Simulation summary

Calculations on V2PbBaO7 in P21 with hybrid DFT (HSE06) yield a calculated band gap of 4.13 eV. Calculations on Bi4Pb3O9 in R3 with hybrid DFT (HSE06) yield a calculated band gap of 3.10 eV. With hybrid DFT (HSE06), we obtain for Ca2Sr2Li2Ge2Te4Se3 in R-3m a calculated band gap of 1.94 eV. With DFT (r2SCAN), we obtain for CdMg2S3 in Cmc21 a calculated band gap of 3.21 eV. Calculations on orthorhombic Y2TiO5 in Pnma with hybrid DFT (HSE06) yield a calculated band gap of 5.19 eV. Calculations on Nb3NiBiPb3O13 in Pc with hybrid DFT (HSE06) yield a calculated band gap of 1.97 eV. Calculations on Re4TlRb2CsTe10 in R3 with hybrid DFT (HSE06) yield a calculated band gap of 1.61 eV. Calculations on CsCuTe2S2 in P212121 with hybrid DFT (HSE06) yield a calculated band gap of 1.68 eV. Calculations on Nd4Na5Si4O16F in I-4 with hybrid DFT (HSE06) (remark: 4f levels left out) yield a calculated band gap of 6.32 eV. Calculations on Rb2Si2O5 in P21/c with hybrid DFT (HSE06) yield a calculated band gap of 5.98 eV. Calculations on AlSiS3 in P-1 with HSE06+D3 yield a calculated band gap of 3.47 eV. Calculations on RhScSe3 in R3c with hybrid DFT (HSE06) yield a calculated band gap of 0.49 eV. With hybrid DFT (HSE06), we obtain for ordered ZnTe0.75Se0.25 in P-43m a calculated band gap of 2.08 eV. Calculations on zinc blende MgS with r2SCAN+rVV10 yield a calculated band gap of 4.12 eV. With hybrid DFT (HSE06), we obtain for LaSi3O2 in P-3m1 a calculated band gap of 1.32 eV. With hybrid DFT (HSE06), we obtain for BiSnSbTe in R3m (remark: without spin-orbit coupling) a calculated band gap of 0.22 eV.